DFT results

CdZnOS (P4/nmm) was studied in PBEsol+SOC, where its electronic density of states near the Fermi level (within about 0.2 eV) equals 0.219 states/eV per atom.